Within r²SCAN+rVV10, Mo(CO)6 adsorbed on OH-covered wurtzite CoO(0001) (5.7 bridging OH/nm²) as a model for the native oxide on Co (1.40 nm² cell) is found to have a shortest distance from the molecule's O to the surface's Co of 2.94 Å and a total Bader charge of the adsorbed molecule of -0.06 e.